DFT results

With LDA on r2SCAN+rVV10 geometries, we obtain for the NiAl(110)/wz-AlN(0001)/NiAl(110) stack in short circuit (8 cation planes thick, CsCl-type NiAl strained to fit the film, abrupt single-domain model) (remark: the same calculation in r2SCAN+rVV10 missed its lab check; the electrode is strained by up to 6.0%; includes any change in the interface's bonding) a change in the electron barrier on polarization switching (pointing away from the electrode minus toward it) of -0.39 eV.